Computed values

[rev-vdW-DF2] bare rutile SnO2(110), ordered monolayer of the thiol C7H8S (R-SH → RS* + H*, R = benzyl, H* on a surface anion), 3.11 molecules per nm², 2 per cell (remark: not checked against measurements; sensitive to the slab's thickness): per-molecule reaction energy ΔEr (from the uncoated surface and gaseous reactant, ΔEr < 0 favorable) = -2.13 eV, grafting energy per unit area from the vapour onto the ungrafted surface (negative = favourable) = -6.6 eV/nm²
[optB88-vdW//rev-vdW-DF2] CH₃NH₂* dissociating to CH₃* + NH₂* on Mo/Si-terminated tetragonal MoSi₂ (110) (remark: not checked against measurements): ΔE_rxn (species adsorbed separately) = -0.15 eV
[RPBE at r²SCAN's lattice] monoclinic zirconia, Sc_{Zr}-N_{O} pair, charge +1, at a 3-fold site of O, C1 symmetry: N–O bond length at the defect = 1.396 Å
[r²SCAN] platinum dialuminide (#225), Na solute, rich limits set by the pure elements or spontaneous vacancies, ignoring other compounds (remark: this method missed its lab check): Pt-rich equilibrium activation enthalpy of diffusion via V_Al, with its most stable site as the zero of energy = 1.69 eV, equilibrium Ea for Al-vacancy-assisted diffusion from the ground-state site, Al-rich = 3.35 eV
[r²SCAN] amorphous Ga-Zn-O with Ga:Zn = 1:1, Ga atom (bonded to 4 O; 3.87 Å from the defect) at interstitial H (charge -1; as H on metal; nearest metals Zn at 1.7 Å, Zn at 1.7 Å, Ga at 3.1 Å, Ga at 3.2 Å and Ga at 3.4 Å) (remark: not checked against measurements; a learned potential made the glass; usually not the lowest form at this charge; without the cell's charged background, about 0.2 eV higher per unit of positive charge; with the core hole its sign may differ): initial-state Ga 1s core-level shift (CLS) from the mean Ga binding energy in the defect-free film = -0.41 eV, initial-state gallium 1s core-electron binding energy minus that of the same atom without the defect = -0.20 eV
[PBEsol + non-self-consistent spin-orbit coupling on rescaled r²SCAN geometries] NbP (I41md), free-standing 0.66 nm thick (112) film, 6 atomic layers, unlike faces with the top one Nb-terminated, with 3.4 H atoms/nm² adsorbed in an ordered layer on the top face: N(EF) per atom of the conductor = 0.643 states/(eV atom)
[r²SCAN+rVV10] non-polar orthorhombic Pbcn phase of HfO₂ with uncompensated oxygen vacancies on 1.56% of the O sites, clamped to the polar phase's (001) plane at 0% biaxial strain, in its own lowest orientation, Hf32O63 cell: volume per cation = 36.73 Å³, half the trace of the in-plane stress tensor (tensile positive) = 4.8 GPa
[GGA-PBEsol] polar Pca2₁ ZrO₂ with cation-site fractions of 6.25% Al and 6.25% Ta, (001) film at -2% biaxial strain, one quasi-random Zr28Al2Ta2O64 cell, uniform polarization reversal through the tetragonal structure (remark: the same calculation in r2SCAN+rVV10 missed its lab check; real films switch at far lower fields): Ec,int from the path's maximum slope, forward direction = 9.0 MV/cm, intrinsic coercive field from the maximum slope of the switching path, backward = 10.4 MV/cm
[BEEF-vdW on rescaled rev-vdW-DF2 geometries] migration of the P atom from a deeper site toward the Si-terminated (011) surface of PtSi, axes b < a < c, 1.3 P atoms/nm², from its most stable site up to 2.37 Å deep to that on the surface (remark: not checked against measurements; metastable, as a structure with a displaced host atom lies over 1 eV lower; the saddle leads to a state with a displaced host atom): overall classical barrier height (ZPE excluded) = 0.22 eV
[HSE06-D3(BJ)//r²SCAN+rVV10 with a CCSD(T) cluster correction] amorphous SiO₂ surface with 4.1 fluorine atoms per square nanometer, etch step (*O)2SiF2 + ClF3(g) → (*O)SiF3 + *OClF2 (ClF3 breaking the Si-O back bond), at the Si that starts bonded to F at 1.56, F at 1.58, O at 1.60 and O at 1.61 Å, whose 1.61 Å bond breaks, 1.45 nm² cell (remark: not checked against measurements; one patch of a glass that a learned potential made; one site of one small amorphous model; the surface is metastable, as it has a lower form): reactant adsorption energy (negative if bound) = -0.38 eV, product energy minus the sum of the isolated reactant energies = -0.18 eV
[r²SCAN with semicore states] amorphous Ga-Zn-O with Ga:Zn = 5:1, O atom (bonded to 3 Ga at 1.89 to 1.96 Å) (the lower in coupling of 2 such), defect-free, quenched sample 4 (remark: such values missed their lab check; a learned potential made the glass): ¹⁷O quadrupolar coupling constant C_Q = 4.08 MHz
[r²SCAN-D4//ωB97X-D3(BJ)] the gas-phase ion-pair formation e⁻ + Co(CO)(NO)(NMe3) → Co(CO)(NMe3)⁺ + NO⁻ + e⁻ (remark: not checked against measurements): thermodynamic threshold (T = 0 K) = 8.00 eV
[r²SCAN ΔSCF on r²SCAN+rVV10 geometries] bare TiN(100), N atom (bonded to 2 C and Hf, and to Ti of the surface; one of 3 alike) of intact adsorbed Hf(NEtMe)4, coverage 0.56 per nm² (remark: not checked against measurements): initial-state part of the N 1s shift (relative to N bonded to 2 C and Hf in gaseous Hf(NEtMe)4, after adding the adsorbate-free surface's work function) = 0.95 eV
[r²SCAN+rVV10] a rearranged form of amorphous Si3N4 with NH2 and NH, after replacing 3.4 NH2 per nm² by F, 1.16 nm² cell (remark: a rebuilt layer, which a real surface needn't reach; one patch of a glass that a learned potential made; the starting surface has a lower form): broken back-bond count per simulation cell = 1
[LAK on r²SCAN geometries] amorphous In-Ga-Zn oxide (In:Ga:Zn = 1:4:1), Zn atom (bonded to 5 O at 1.90 to 2.33 Å), defect-free, quenched sample 8 (remark: such values missed their lab check; a learned potential made the glass): ⁶⁷Zn NMR quadrupolar coupling parameter C_Q = 40.7 MHz
[r²SCAN on HSE06 geometries] hafnium silicate (#141), Si_{Hf}-Si_{Hf} pair, charge +3, spin 3/2, about C1 symmetry, nucleus: Si with 4 O at 1.60 to 1.71 Å, part of the defect, 7.06 Å from the atom with the most spin (remark: the isotropic part lacks core polarization): isotropic part of the ²⁹Si hyperfine tensor = 0.13 MHz, axial component b of the ²⁹Si hyperfine tensor (A∥ = a + 2b) = -0.07 MHz